DFT results

CsRbIrClBr5 [Imm2, No. 44] was studied in r2SCAN meta-GGA, where its calculated density equals 4.807 g/cm^3, its average nearest-neighbor distance ⟨d_NN⟩ equals 2.727 Å, its average distance between Cs and its 12 nearest neighbours equals 3.728 Å and its average distance between Rb and its 12 nearest neighbours equals 3.728 Å.